Computed values

| Compound | Space group | Method | Remark | Result | measured |
|---|---|---|---|---|---|
| BaMnUO6 | P312 | HSE06 hybrid DFT | - | calculated smallest direct band-gap energy E$_{g}$,dir 3.64 eV; calculated band gap in the presence of spin-orbit coupling 3.17 eV | - |
| Rb$_{2}$HoTmS$_{4}$ | No. 10 | r2SCAN+rVV10 | 4f levels left out | calculated smallest direct band-gap energy E$_{g}$,dir 2.62 eV | - |
| C8H7BF3K | Pca21 | HSE06 hybrid DFT | - | calculated smallest direct band-gap energy E$_{g}$,dir 4.12 eV; calculated band gap in the presence of spin-orbit coupling 4.12 eV | - |
| FeRuBr$_{6}$ | No. 8 | HSE06 hybrid DFT | - | calculated smallest direct band-gap energy E$_{g}$,dir 1.61 eV | - |
| SrAl2GeO6 | C2/c | HSE06 hybrid DFT | - | calculated smallest direct band-gap energy E$_{g}$,dir 5.95 eV; calculated band gap in the presence of spin-orbit coupling 5.61 eV | - |
| Li₃LuAs₂ | P3̄m1, no. 164 | HSE06 hybrid DFT | - | calculated smallest direct band-gap energy E$_{g}$,dir 1.96 eV; calculated band gap in the presence of spin-orbit coupling 0.61 eV | - |
| Ca$_{2}$Ta$_{2}$O$_{7}$ (calcium pyrotantalate) | No. 63 | r2SCAN meta-GGA | - | calculated smallest direct band-gap energy E$_{g}$,dir 3.43 eV; calculated band gap in the presence of spin-orbit coupling 3.39 eV | - |
| BaLaAlSe4 | P21/m | HSE06 hybrid DFT | - | calculated smallest direct band-gap energy E$_{g}$,dir 2.33 eV; calculated band gap in the presence of spin-orbit coupling 2.00 eV | - |
| La$_{3}$AlS$_{6}$ | No. 36 | HSE06 hybrid DFT | - | calculated smallest direct band-gap energy E$_{g}$,dir 3.06 eV; calculated band gap in the presence of spin-orbit coupling 3.05 eV | - |
| NaPb2CeS4 | P2/m | HSE06 hybrid DFT | - | calculated smallest direct band-gap energy E$_{g}$,dir 2.17 eV | - |
| MgTe | Pmmn | HSE06 hybrid DFT | - | calculated smallest direct band-gap energy E$_{g}$,dir 3.24 eV; calculated band gap in the presence of spin-orbit coupling 3.01 eV; calculated min. direct gap (incl. SOC) 3.01 eV | MgTe (phase not stated): band gap = 3.49 eV; MgTe (zincblende, F-43m): band gap = 3.4 eV (direct, low temperature) |
| InTeSe | No. 14 | HSE06 hybrid DFT | - | calculated smallest direct band-gap energy E$_{g}$,dir 1.52 eV; calculated band gap in the presence of spin-orbit coupling 1.33 eV; calculated min. direct gap (incl. SOC) 1.45 eV | - |
| C$_{27}$H$_{27}$NO$_{4}$ | No. 1 | HSE06 hybrid DFT | - | calculated smallest direct band-gap energy E$_{g}$,dir 4.93 eV; calculated band gap in the presence of spin-orbit coupling 4.88 eV | - |
| Tl$_{2}$SeI$_{2}$Br$_{4}$ | No. 87 | HSE06 hybrid DFT | - | calculated smallest direct band-gap energy E$_{g}$,dir 2.28 eV; calculated band gap in the presence of spin-orbit coupling 1.90 eV; calculated min. direct gap (incl. SOC) 2.08 eV | - |
| TlAg$_{3}$F$_{7}$ | No. 8 | HSE06 hybrid DFT | - | calculated smallest direct band-gap energy E$_{g}$,dir 0.45 eV | - |
| Cs$_{2}$PdHg$_{2}$H$_{4}$ | No. 139 | r2SCAN meta-GGA | - | calculated smallest direct band-gap energy E$_{g}$,dir 0.62 eV; calculated band gap in the presence of spin-orbit coupling 0.44 eV | - |
| ZrSnO4 | Cmmm | HSE06 hybrid DFT | - | calculated smallest direct band-gap energy E$_{g}$,dir 3.90 eV; calculated band gap in the presence of spin-orbit coupling 3.90 eV; calculated min. direct gap (incl. SOC) 3.90 eV | - |
| Pb$_{2}$TmSbO$_{6}$ | No. 15 | HSE06 hybrid DFT | 4f levels left out | calculated smallest direct band-gap energy E$_{g}$,dir 3.93 eV | - |
| Ba$_{2}$SrSi$_{6}$O$_{12}$N$_{2}$ | No. 147 | HSE06 hybrid DFT | - | calculated smallest direct band-gap energy E$_{g}$,dir 6.54 eV; calculated band gap in the presence of spin-orbit coupling 6.34 eV | - |
| CrVMoO$_{7}$ | No. 2 | HSE06 hybrid DFT | - | calculated smallest direct band-gap energy E$_{g}$,dir 3.80 eV | - |
| C$_{9}$H$_{14}$N$_{3}$O$_{10}$S$_{3}$Sm | No. 2 | HSE06 hybrid DFT | 4f levels left out | calculated smallest direct band-gap energy E$_{g}$,dir 4.50 eV | - |
| Hg$_{2}$Cd$_{3}$SeS$_{4}$ | No. 119 | HSE06 hybrid DFT | - | calculated smallest direct band-gap energy E$_{g}$,dir 1.04 eV; calculated band gap in the presence of spin-orbit coupling 0.98 eV; calculated min. direct gap (incl. SOC) 0.98 eV | - |
| SrHf(PO4)2 | P-3 | HSE06 hybrid DFT | - | calculated smallest direct band-gap energy E$_{g}$,dir 6.49 eV; calculated band gap in the presence of spin-orbit coupling 6.36 eV; calculated min. direct gap (incl. SOC) 6.45 eV | - |
| La$_{2}$ScAlO$_{6}$ | No. 14 | HSE06 hybrid DFT | - | calculated smallest direct band-gap energy E$_{g}$,dir 5.93 eV; calculated band gap in the presence of spin-orbit coupling 5.92 eV | - |